Within HSE06, Pt3Nb (Pm-3m) is found to have a DOS near E_F (about ±0.2 eV) of 1.078 states/eV per atom and a Fermi-surface average of v_F of 3.127 10⁵ m/s.
NiTa (P4/nmm) (-0.75% isotropic strain within the (001) plane) was studied in PBEsol, where its DOS near E_F (about ±0.2 eV) equals 0.545 states/eV per atom, its Fermi-surface average of v_F equals 4.538 10⁵ m/s, its E_strain equals 1.524 meV/atom and its mean in-plane normal stress in the tension-positive convention equals -2.317 GPa.
Mo2Al3 (C2/m) was studied in HISS, where its DOS near E_F (about ±0.2 eV) equals 0.436 states/eV per atom.
Within HISS+SOC, MoWN (P4/nmm) is found to have a DOS near E_F (about ±0.2 eV) of 0.330 states/eV per atom.